Calculated properties

According to PBEsol on HSE06 geometries, Os on Ga's site in beta-Ga2O3 (C2/m) (charge +1, spin 1, on the Ga site with 6 O at a mean 2.00 Å, about Cs symmetry, nucleus: Os with 6 O at 1.96 to 2.06 Å, part of the defect and with the most spin) (remark: transition-metal guests' couplings missed their lab check; much of the isotropic part may be the PAW potential's error; the PAW potential made test molecules' isotropic parts too large; the orbital term is left out, and may be large; the isotropic part lacks core polarization) has a ¹⁸⁹Os isotropic hyperfine coupling constant of -216 MHz.